CaSn4Se6 in Cmm2 | DFT-HSE06 | N(E) within ~0.4 eV of EF: 0.312 states/eV per atom
Sc8C4N in R-3m, Si substituting for C (site 2 of 2), 25% Si | DFT-PBEsol (remark: doubtful: the average over energy may be far from the value at the Fermi level itself, and can even change the other way) | N(E) within ~0.4 eV of EF: 0.665 states/eV per atom
AgCuIn2Te2S2 in Fmm2 | PET-MAD-S 1.6 (machine-learned potential) | bulk modulus K: 52 GPa
β-Ni2P2O7, neutral O vacancy (V(O)) (site 1 of 3), 33-atom supercell, referenced to the pure elements | DFT-HSE06 (remark: not the ground state) | energy of formation: 3.54 eV